{"formula": "production of SiH₃⁻ plus Sn(SiH₃)₃ by dissociative attachment of a free electron to vapor-phase Sn(SiH₃)₄", "xc": "ωB97M-V//ωB97X-D3(BJ)", "remark": "not checked against measurements", "thermochemical threshold energy at 0 K [eV]": 1.31}
{"formula": "the gas-phase dissociative ionization e⁻ + InClBr → InBr⁺ + Cl + 2 e⁻", "xc": "CCSD(T)//ωB97X-D3(BJ)", "remark": "not checked against measurements", "thermochemical threshold energy at 0 K [eV]": 11.09}
{"formula": "gas-phase dissociative ionization e⁻ + TiF4(NCMe) → TiF4 + MeCN⁺ + 2 e⁻", "case": "NCMe: acetonitrile", "xc": "r²SCAN-D4//ωB97X-D3(BJ)", "remark": "not checked against measurements", "thermochemical threshold energy at 0 K [eV]": 12.21}
{"formula": "gas-phase dissociative ionization e⁻ + SnMe2Et → SnMe2 + C2H5⁺ + 2 e⁻", "xc": "PBE0-D3(BJ)//ωB97X-D3(BJ)", "remark": "not checked against measurements", "thermochemical threshold energy at 0 K [eV]": 9.65}
{"formula": "gas-phase DEA reaction SiBr₂I₂ + e⁻ → SiBr₂I + I⁻", "xc": "B2GP-PLYP-D3(BJ)//ωB97X-D3(BJ)", "remark": "not checked against measurements", "thermochemical threshold energy at 0 K [eV]": -0.02}
{"formula": "gas-phase ion-pair process e⁻ + TiCl(OH) → TiCl⁺ + OH⁻ + e⁻", "xc": "PBE0-D3(BJ)//ωB97X-D3(BJ)", "remark": "not checked against measurements", "thermochemical threshold energy at 0 K [eV]": 10.59}
{"formula": "gas-phase electron-impact dissociative ionization MoCl₂Br₃ + e⁻ → Br⁺ + MoCl₂Br₂ + 2e⁻", "xc": "PBE0-D3(BJ)//ωB97X-D3(BJ)", "remark": "not checked against measurements", "thermochemical threshold energy at 0 K [eV]": 13.01}
{"formula": "gas-phase dissociative electron attachment e⁻ + InMe2(NHtBu) → InMe2⁻ + NHtBu", "xc": "ωB97M-V//ωB97X-D3(BJ)", "remark": "not checked against measurements", "thermochemical threshold energy at 0 K [eV]": 1.80}
{"formula": "the gas-phase dissociative electron attachment e⁻ + GaMe3(OMe2) → GaMe2(OMe2)⁻ (as loosely held pieces) + CH3", "xc": "PBE0-D3(BJ)//ωB97X-D3(BJ)", "remark": "not checked against measurements", "thermochemical threshold energy at 0 K [eV]": 2.50}
{"formula": "gas-phase dissociative ionization e⁻ + SiEt(OMe)2 → SiEt(OMe) + OCH3⁺ (rearranged) + 2 e⁻", "xc": "B2GP-PLYP-D3(BJ)//ωB97X-D3(BJ)", "remark": "not checked against measurements", "thermochemical threshold energy at 0 K [eV]": 10.58}
{"formula": "I-loss channel forming BO⁻ in DEA to gaseous BOI", "xc": "r²SCAN-D4//ωB97X-D3(BJ)", "remark": "not checked against measurements", "thermochemical threshold energy at 0 K [eV]": 1.23}
{"formula": "gas-phase ion-pair dissociation e⁻ + WF₄Cl₂ → WF₄Cl⁺ + Cl⁻ + e⁻", "xc": "ωB97M-V//ωB97X-D3(BJ)", "remark": "not checked against measurements", "thermochemical threshold energy at 0 K [eV]": 8.17}